Simulation summary

Calculations on Hf2LiNa3O6 in C2/m with DFT (r2SCAN) yield a m_e*[010] of 0.90 m_e, an electron effective mass at 12° from the normal to the bc plane of 1.1 m_e and an electron effective mass in a direction tilted 12 degrees from the c axis of 1.8 m_e.
Calculations on C16H12Ag2N8 in P-1 with r2SCAN+rVV10 shifted to the HSE06 gap yield a photon energy at which the direct absorption coefficient reaches 1 μm⁻¹ of 3.61 eV, a theoretical onset energy in excess of the band gap E_g of 0.04 eV, a photon energy at which the direct absorption coefficient reaches 10 μm⁻¹ of 4.55 eV, an optical absorption coefficient for vertical transitions at a wavelength of 589 nm of 0.00 per μm and an ideal solar conversion efficiency of a 0.5 micron thick PV cell without phonon-assisted absorption of 0.8 %.
With r2SCAN+U, we obtain for CuCoGaO4 in Imma an average Bader charge of Cu of 1.40 e, an average Bader charge of Co of 1.41 e, an average Bader charge of Ga of 2.00 e and an average Bader charge of O of -1.20 e.
Calculations on WScB3 in Cmcm with DFT (r2SCAN) yield an interband contribution to ε_2 at 0.5 eV of 54, an interband contribution to ε_2 at 0.75 eV of 38, an interband contribution to ε_2 at 1 eV of 32, an interband contribution to ε_2 at 1.25 eV of 28, an interband contribution to ε_2 at 1.5 eV of 26 and an interband contribution to ε_2 at 2 eV of 22.